Crystal  Space group  Functional  Energy offset between the first and second valence bands [eV]
Tl2MgGeCl6  R-3  r2SCAN+rVV10  0.63
LaB2O4F  Pbca  r²SCAN  0.00
C8H10K2O10  P21/c  r2SCAN+rVV10  0.00
CaSnV2O8  C2/m  r²SCAN  0.13
LaSc3S6  P21/m  r²SCAN  0.37
CsK2BS3  Pmmn  r2SCAN+rVV10  0.06
C2H6N8O3  P-1  r2SCAN+rVV10  0.40
SrNi4P6  C2/c  r²SCAN  0.07